Crystal & Space group & System & Functional & Remark & Result \\
\hline
β-Ga2O3 & - & substitutional Ni impurity at the Ga site, minimum-energy configuration at every charge state & HSE06 & the supercell may bias an open shell's anisotropy; not checked against measurements & (+1/0) charge transition level above the VBM at -1.5% hydrostatic volume change 1.080 eV; (+1/0) charge transition level above the VBM at +1.5% hydrostatic volume change 0.986 eV; thermodynamic transition level ε(+1/0) relative to the valence band maximum under -2% biaxial strain in the (001) plane 1.134 eV; thermodynamic transition level ε(+1/0) relative to the valence band maximum under +2% biaxial strain in the (001) plane 0.841 eV; thermodynamic transition level ε(+1/0) relative to the valence band maximum, uniaxial stress along [100] giving -1% strain 1.029 eV; thermodynamic transition level ε(+1/0) relative to the valence band maximum, uniaxial stress along [100] giving +1% strain 1.028 eV \\
one Cr atom on free-standing monolayer 1H-WS2 with a vacancy of one W and three of its S neighbours (cut from the upper face) & - & - & HSE06+rVV10 on r²SCAN+rVV10 geometries & not checked against measurements; leaving the opening costs more & energy barrier for penetration through the sheet from above, measured from the landing site 0.13 eV; Eb(bottom→top) through the sheet, referenced to the landing site 0.06 eV \\
acid hydrolysis of the Si–Cl bond in Si(OH)3-Cl by aqueous H3O⁺ & - & 3 additional explicit H₂O, etchant at 1 mol L⁻¹, associative reaction path & PBE0-D3(BJ)/SMD//B3LYP-D4 & this method missed its lab check; probably too high, as the hydronium must stay beside the bond & Gibbs free energy of the reactant complex relative to the separated reactants at 25 °C 25.3 kJ mol⁻¹; first transition-state free energy referenced to the reactants at infinite separation (silicon–oxygen bond formation, 25 °C) 67.0 kJ mol⁻¹; G_rel of the intermediate (adduct, 25 °C, separated reactants as reference) 59.3 kJ mol⁻¹; Gibbs free energy ΔG at 25 °C of the second transition state, in which the Si–Cl bond breaks and H is transferred, referenced to infinitely separated reactants 54.2 kJ mol⁻¹; ΔG of the product complex vs. separated reactants (25 °C) 21.8 kJ mol⁻¹ \\
Rh & - & Ru-vacancy complex, minimum-energy geometry along the jump path & PBEsol & a rival form or path lies close; this method missed its lab check & elastic dipole P, with Pij = P δij (positive for expansion of the host) -9.2 eV \\
ZrO2 + 6.25 at.% La + 6.25 at.% Nb (cation basis), orthorhombic Pbca, antipolar & - & unstressed, disorder represented by a single Zr28La2Nb2O64 quasirandom cell & r2SCAN & not checked against measurements & energy relative to the polar orthorhombic Pca2_1 phase -7.9 meV per formula unit \\
cubic Sc2O3 & - & substitutional Ti impurity at the Sc site, Wyckoff 8a site, 6-fold coordinated by O, mean neighbour distance 2.12 Å & DD-RSH-CAM & - & d_min(Ti–O), q = +1 1.97 Å; off-centre displacement of the Ti atom at charge +1 0.01 Å; d_min(Ti–O), q = 0 2.08 Å; off-centre displacement of the Ti atom at charge 0 0.00 Å; d_min(Ti–O), q = -1 2.19 Å; off-centre displacement of the Ti atom at charge -1 0.00 Å \\
Mo & Im-3m & Ru solute substituting for Mo at the 71° mixed dislocation with Burgers vector 1/2⟨111⟩, slip vector 1/2⟨111⟩ on (110), line sense along ⟨111⟩, one defect per 8.1 Å of dislocation length & PBEsol & the same calculation in r2SCAN missed its lab check in other metals & binding energy to the dislocation (positive = attractive) 0.76 eV \\
adsorbed TiI4 on amorphous Al2O3 at an OH coverage of 7.2 groups per nm² & - & molecular adsorbate, areal density 0.90 nm⁻² & rev-vdW-DF2//r²SCAN+rVV10 & not checked against measurements; partly dissociated, with a bond stretched by over 18%; one small patch, and a learned potential made the glass; the surface is metastable, as it has a lower form; a bond of the surface opens & E_slab+ads − E_slab − E_ads,free -1.31 eV \\
CH3C(C)CH2* on γ-TiAl(110) with Al termination & - & - & rev-vdW-DF2 & - & net Bader charge of the adsorbate -2.01 e; change in work function due to adsorption of one adsorbate per 1.37 nm² -0.29 eV; largest harmonic frequency of the adsorbed species 3045 cm^-1 \\
Al5Mo & R-3c & randomly placed Al atoms on Mo sites, 6.2 per 100 lattice sites, or 38% of the Mo sites, atoms at rest, averaged over directions & PBEsol + Kubo-Greenwood & not checked against measurements & ρ_res 100 micro-ohm cm; specific residual resistivity of the defects ρ0/c 16 μΩ cm per % of sites \\
hydroxylated monoclinic ZrO2(-111) with 4.5 bridging OH nm⁻² & - & reaction O-H* + Ru(tmm)(CO)3 → O-Ru(CO)3(tmm·H)* (Ru(tmm)(CO)3 = tricarbonyl(trimethylenemethane)ruthenium) at a full inhibitor layer of butylphosphonic acid (bound by BuPO3H2 + OH* → PC4H10O3* + H2O; 4.5 per nm²), less one molecule per cell,, 1.33 nm² supercell, gas pressure 10 Pa & transition-state theory on r²SCAN+rVV10 & not checked against measurements; a higher saddle may lie on the way; from a constrained structure, not a true saddle; the product can fall back, so it assumes a further step that takes 1 s; the reference layer relaxed to a lower form; the true top may be higher; with estimated vibrations & log10(net TOF / s⁻¹) at 150 °C, without competing reactions -34.6; log10(net TOF / s⁻¹) at 250 °C, without competing reactions -30.6; log10(net TOF / s⁻¹) at 350 °C, without competing reactions -27.8 \\
amorphous ternary oxide containing gallium and zinc in a mole ratio of 1 to 5 & - & Zn atom (bonded to 4 O; 3.88 Å from the defect) at an O vacancy (charge +2; the missing O was bonded to 1 Ga and 3 Zn; nearest metals Zn at 2.3 Å, Zn at 2.4 Å, Ga at 2.7 Å, Zn at 2.7 Å and Zn at 3.2 Å) & HSE06 on r²SCAN geometries & such values missed their lab check; a learned potential made the glass & nuclear quadrupole coupling constant C_Q of ⁶⁷Zn -22.6 MHz \\
wurtzite GaN & P63mc & F migration by the vacancy mechanism, path: the lowest for long-range travel within one plane, on N's site, paired with a vacancy of N, charge +3 & HSE06 & the pair may not be bound; a rival form or path lies close; not checked against measurements & ΔVm (> 0 if the migration barrier rises under compression) 4.8 Å3; strain derivative of the migration barrier for biaxial strain in the (001) plane (tensile positive) -94 meV/%; min. dE_m/dε over orientations (uniaxial stress ∥ [100], tensile ε > 0) -50 meV/%; upper limit over orientations of the slope of hopping barrier versus tensile strain, uniaxial loading along [100] -14 meV/% \\
amorphous InGaZnO4 of low density (4.75 g/cm³) & - & In atom (neighbours O at 2.09, 2.13, 2.20, 2.25, 2.30 and 2.44 Å; nearest metal Zn at 2.88 Å; 3.87 Å from the defect) at an O vacancy (charge +1; the missing O was bonded to 1 In and 3 Zn; nearest metals In at 2.1 Å, Zn at 2.1 Å, Zn at 2.4 Å, Zn at 3.0 Å and Zn at 3.1 Å) & LAK on r²SCAN geometries & not checked against measurements; a learned potential made the glass; it may ionize in a larger cell; the isotropic part lacks core polarization; this form is never the stable one in HSE06 & a_iso(¹¹⁵In) 117 MHz; weakest principal hyperfine coupling to the indium-115 nucleus 116 MHz; intermediate-magnitude principal value of the ¹¹⁵In hyperfine tensor 117 MHz; principal ¹¹⁵In hyperfine coupling constant of greatest magnitude 118 MHz \\
the gas-phase dissociation Zr(OEt)4 → Zr(OEt)3 + OEt & - & - & ωB97M-V//ωB97X-D3(BJ) & not checked against measurements; a structure keeps a stray imaginary mode & ΔE_diss(0 K) 4.80 eV \\
substitutional defect S_Se in an unsupported GaSe sheet one monolayer thick & - & - & r²SCAN+rVV10 & a lower bound, as the guest's own compounds aren't counted; not checked against measurements & neutral defect formation energy under Ga-rich conditions, with μ_S referenced to α-S -1.44 eV; neutral defect formation energy under Se-rich conditions, with μ_S referenced to α-S -0.18 eV \\
threefold-coordinated Si atom bonded to two Ge and one O close to the interface between a HfO2/SiO2 bilayer and Si0.75Ge0.25(001) epitaxially strained to Si & - & 0.4 Å into the Si0.75Ge0.25 from interface 4, the lower (001) face of Si0.75Ge0.25 against SiO2, total charge 0, reaction: Si-H + HF → Si-F + H2 & HSE06 & one path at one site in one model; an end point may not be fully relaxed; the products have a lower arrangement; not checked against measurements & energy of the final configuration relative to an isolated uncharged passivated centre and one HF molecule in vacuum -1.29 eV \\
borophosphosilicate glass with three B and two P to 14 Si (modelled as Si28B6P4O75) & - & one He atom, at one cell's lowest site, centred 3.15 Å from the nearest atom of the undisturbed glass, closest contact He to O 3.16 Å & rev-vdW-DF2 on r²SCAN+rVV10 geometries & not checked against measurements; the glass is a bond-switching model & insertion energy (from the gas phase, negative when bound) -0.06 eV \\
β-Si3N4 & - & substitutional Y impurity at the Si site, M_tot = 1 μ_B at q = 0, M_tot = 0 μ_B at q = -1 & r2SCAN & - & configuration coordinate displacement ΔQ for the 0/-1 transition 0.87 amu^½ Å; largest atomic displacement between the 0 and -1 charge states 0.08 Å \\
am-SiO2 with a surface OH concentration of 4.1 per nm² & - & Zr atom (bonded to 4 N, and to 2 O of the surface) of intact adsorbed Zr(NMe2)4, areal coverage of 0.69 per square nanometer & PBEsol ΔSCF on r²SCAN+rVV10 geometries & its lab check passed, but had no case like this; one small patch, and a learned potential made the glass; the surface is metastable, as it has a lower form; its calibration, in a metal, may not carry over; at best metastable, as a reacted form is lower; less sure for a transition metal in a compound & Zr 3d5/2 BE (vs. E_vac of the adsorbate-free surface, one-point calibration to experiment) 185.41 eV \\
PdSc2 & Fd-3m & DFT-r2SCAN optimised crystal structure & r²SCAN + Boltzmann transport with a constant mean free path & this method missed its lab check; it has a gap, or nearly one, in some functional, so may be no metal; the bands' parts of the mean Hall coefficient nearly cancel, so unequal scattering could change even its sign & apparent carrier concentration from the magnitude of the mean Hall coefficient at 295 K 3.77 ×10²² cm⁻³; ratio of Hall mobility to mean free path (in nm) at 295 K 0.262 cm²/Vs \\
gas-phase dissociation In(iPr)2 → In(iPr) + iPr & - & - & PBE0-D3(BJ)//ωB97X-D3(BJ) & not checked against measurements & ΔE_diss(0 K) 0.74 eV \\
gaseous Ir(MeCp)(chd) & - & name: (1,3-cyclohexadiene)(methylcyclopentadienyl)iridium & ωB97M-V without VV10//ωB97X-D3(BJ) & not checked against measurements & isotropic static electronic polarizability 24.3 Å3 \\
Mg-substituted SrHfO3 perovskite (1 Mg replacing Hf, 1 O vacancy, 8-f.u. cell) & - & stress-free P1 cell, most stable ordering found, pseudocubic frame with a ≤ b ≤ c & PBEsol on r²SCAN+rVV10 geometries & not checked against measurements & average a-axis dynamical effective charge of strontium 2.53 e; site-averaged b-axis Born effective charge of strontium 2.46 e; mean strontium Born dynamical charge along c 2.51 e; average a-axis dynamical effective charge of hafnium 5.30 e; site-averaged b-axis Born effective charge of hafnium 5.48 e; mean hafnium Born dynamical charge along c 5.46 e \\
interstitial Al in amorphous La2Si2O7 & - & q = +3, average of the lowest-energy sites of the cells & r2SCAN & this method missed its lab check; a learned potential made the glass & d_min(Al–X), X = any neighbouring atom 1.73 Å \\
SiPh(OMe)3 adsorbed on bare α-MoO3(010) & - & molecular adsorbate, areal density 0.77 nm⁻² & rev-vdW-DF2//r²SCAN+rVV10 & not checked against measurements & E_slab+ads − E_slab − E_ads,free -0.49 eV \\
amorphous Ga-Zn oxide (Ga:Zn = 2:1) & - & Ga atom (bonded to 5 O; 2.89 Å from the defect) at interstitial H (charge -1; as H on metal; nearest metals Ga at 1.6 Å, Ga at 2.1 Å, Ga at 2.9 Å, Zn at 3.1 Å and Zn at 3.2 Å) & r2SCAN & not checked against measurements; a learned potential made the glass; usually not the lowest form at this charge; includes a lasting rearrangement of the glass; without the cell's charged background, about 0.2 eV higher per unit of positive charge; with the core hole its sign may differ & Ga 1s binding energy shift in the initial-state approximation, relative to the Ga mean in the pristine film -0.11 eV; change in the atom's initial-state Ga 1s binding energy on introducing the defect 0.09 eV \\
amorphous phase of In-Ga-Zn-O with 10:1:1 cation stoichiometry & - & O atom (bonded to 3 In and 1 Ga; 3.03 Å from the defect) at an O vacancy (charge 0; the missing O was bonded to 2 In and 1 Ga; nearest metals In at 1.7 Å, In at 1.8 Å, Ga at 2.2 Å, In at 3.6 Å and Zn at 3.8 Å) & LAK on r²SCAN geometries & such values missed their lab check; a learned potential made the glass; it may ionize in a larger cell & nuclear quadrupole coupling constant C_Q of ¹⁷O -2.10 MHz \\
rutile TiO2 & P42/mnm & interstitial Ta & HSE06 & a lower state may be missing; spin-orbit coupling matters here, and is left out; a less sure level; less sure for a partly filled d or f shell; the host's gap is unsure; the guest may have taken a host atom's site; this method missed its lab check & (+4/+3) defect level above the top of the valence band 3.37 eV; (+4/+3) defect level below the bottom of the conduction band 0.04 eV \\
wurtzite polymorph of Al0.67Sc0.33N with As substituting for 4.17 of every 100 anions & - & unstressed, disorder represented by a single Al32Sc16N46As2 quasirandom cell & r2SCAN & the same calculation in r2SCAN+rVV10 missed its lab check & squared thickness-mode coupling factor k_t² 12.1 % \\
OH-terminated wz-CoO(0001), 5.7 bridge-bonded OH per nm², a model for cobalt's native oxide & - & reaction [C5H7O2]* + Ru(EtCp)2 → EtCp* + [C5H7O2]Ru(EtCp)* (Ru(EtCp)2 = bis(ethylcyclopentadienyl)ruthenium) at a full inhibitor layer of acetylacetone (enol) (bound by Hacac + OH* → C5H7O2* + H2O; 2.8 per nm²), surface cell area 1.40 nm² & r²SCAN+rVV10 & not checked against measurements; a structure isn't fully relaxed; from a constrained structure, not a true saddle & ETS relative to the separated reactants 5.82 eV; activation energy from the adsorbed state 6.63 eV \\
Si(001)-(2×1), bare except at the reaction site & - & reaction SiHCl2* → SiCl2* + H* (decomposition of an adsorbed fragment; the group's H moves to a surface Si atom that is three or more bonds from its site, and its Si atom bonds to a surface Si atom that is two bonds from its site) at the two atoms of one dimer (Si-SiHCl2 and Si-H), 2.36 nm² supercell & transition-state theory on r²SCAN+rVV10 & this method missed its lab check on barriers; a lower path may exist & log10 kIS→TS (k in s⁻¹, IS = start of the path) at 400 °C 1.1; log10 kIS→TS (k in s⁻¹, IS = start of the path) at 600 °C 3.6; log10 kIS→TS (k in s⁻¹, IS = start of the path) at 800 °C 5.2; log10 kIS→TS (k in s⁻¹, IS = start of the path) at 1000 °C 6.4 \\